First-principles data

When CoPtBr6 (C2/m) (magnetic moments reversed on every other (001) plane) is calculated with hybrid DFT (HSE06), the calculated Eg is 2.38 eV.
We ran B3LYP on Lu3AlO6 (R3) (at 9 GPa) and found that its calculated Eg is 6.58 eV.
We ran DFT (r2SCAN) on RbV2S2O (P4/mmm) (keeping the CsV2S2O lattice) and found that its calculated Eg is 0.00 eV.
When BaIrRhO6 (P-31m) is calculated with PBEsol+DMFT, the calculated Eg is 0.00 eV.
We ran GW (G0W0 from r2SCAN) on HfTi7O16 (P1) (+2% [001] uniaxial strain) and found that its calculated Eg is 3.91 eV.
When Mg5BeS3Se3 (P3m1) is calculated with DFT (LDA), the calculated Eg is 2.62 eV.
When C28H30O2S2 (P-1) (at 2 GPa) is calculated with DFT (LDA), the calculated Eg is 0.51 eV.
When Be2BO3H (R-3c) (biaxially strained by +3% in the (0001) plane) is calculated with mTASK, the calculated Eg is 9.46 eV.
We ran hybrid DFT (HSE06) on Pb5Sn2Se7 (Immm) and found that its calculated Eg is 0.36 eV.
When sodium hexafluoroiridate(IV) (P-31m) is calculated with DFT (r2SCAN), the calculated Eg is 0.45 eV.
When Au7Co (Fm-3m) (on the lattice of Ir7Co) is calculated with LDA (VWN), the calculated Eg is 0.00 eV.
In the lab, Ni2MnGa (phase not stated) at ambient pressure shows a band gap of 0 eV (metallic, no gap). When Ni2MnGa (I4/mmm) (at 15 GPa) is calculated with DFT (LDA), the calculated Eg is 0.00 eV.
We ran HSE06+D3 on BNH5F (Cmc21) and found that its calculated Eg is 7.65 eV.
We ran TM on ψ-Au3In2 (biaxially strained by +0.8% in the (10-10) plane) and found that its calculated Eg is 0.00 eV.
When AlB6As7 (R3) is calculated with evGW@r2SCAN, the calculated Eg is 1.97 eV.
We ran PBEsol+DMFT on Fe3Co2 (P-3m1) (biaxially strained by -4.5% in the (0001) plane) and found that its calculated Eg is 0.00 eV.
We ran DFT-PBEsol on Y8Se3 (R-3m) and found that its calculated Eg is 0.00 eV.
When ZrSnPt3Se10 (P3m1) is calculated with hybrid DFT (HSE06), the calculated Eg is 0.00 eV.
When Ti3TaMn4 (C2/m) is calculated with DFT-PBEsol, the calculated Eg is 0.00 eV.
We ran optPBE-vdW on FeAl6Ge2 (P-62m) and found that its calculated Eg is 0.00 eV.
When Sn4Zn2S3Se3 (C2/m) (keeping the Pb4Zn2S3Se3 lattice) is calculated with DFT-PBEsol, the calculated Eg is 0.00 eV.
We ran hybrid DFT (HSE06) on SrMoS4 (I41/amd) (+4.5% biaxial strain in the (001) plane, other dimensions held) and found that its calculated Eg is 2.03 eV.
When HfTiCoIn (P4mm) (+2% strain along [110], no Poisson relaxation) is calculated with DFT-PBEsol, the calculated Eg is 0.00 eV.
When Ge2S3H2 (R-3) (biaxially strained by -1.5% in the (0001) plane) is calculated with BEEF-vdW, the calculated Eg is 2.54 eV.